With PBE, we obtain for CaBe2Ge2 (P4/nmm, no. 129) a DOS near E_F (about ±0.2 eV) of 0.161 states/eV per atom.
Calculations on Nb2Cr2CN (110) (P4mm, no. 99) (t_film = 8.6 Å) with PBE (remark: doubtful) yield a DOS near E_F (about ±0.2 eV) of 0.604 states/eV per atom.
Calculations on the (100) surface of Co3Ni2Si10 (C2/m) (11.0 Å film) with PBE yield a DOS near E_F (about ±0.2 eV) of 0.373 states/eV per atom.
With LDA, we obtain for rutile VO2 (100) (t_film = 6.9 Å) a DOS near E_F (about ±0.2 eV) of 0.498 states/eV per atom, a spin polarization near E_F of 60.32 % and a maximum local spin moment of 1.332 μB.
With revPBE, we obtain for TiTaSiGe (Pmn2_1, no. 31) a DOS near E_F (about ±0.2 eV) of 0.622 states/eV per atom.
Calculations on BaSi2 (11-20) (P6/mmm, no. 191) (t_film = 6.2 Å) with PBE+D3 yield a DOS near E_F (about ±0.2 eV) of 0.424 states/eV per atom.
With PBEsol, we obtain for the (11-20) surface of CoPdNi (P3m1) (5.2 Å film) a DOS near E_F (about ±0.2 eV) of 1.229 states/eV per atom, a spin polarization near E_F of -76.84 % and a maximum local spin moment of 1.978 μB.
Calculations on Ru (110) (Fm-3m, no. 225) (t_film = 8.0 Å) with PBEsol yield a DOS near E_F (about ±0.2 eV) of 1.199 states/eV per atom.